Computed values

Formula & Symmetry & Theory & Largest lasting moment of a d shell in the paramagnet [μB] & Largest instantaneous moment of a d shell [μB] & Mass enhancement of the quasiparticles \\
\hline
C3CrHfTa2 & R3m, No. 160 & PBEsol+DMFT & 0.827 & 2.130 & 1.391 \\